DFT results

Formula & Space group & Case & Functional & Maximum long-time d-shell magnetic moment in the paramagnetic phase [μ_B] & Largest instantaneous d-shell magnetic moment [μ_B] & Ratio of the quasiparticle effective mass to the band mass \\
\hline
BaPd2Si & P63/mmc & on the lattice of BaCu2Si & PBEsol+DMFT & 0.019 & 0.629 & 1.007 \\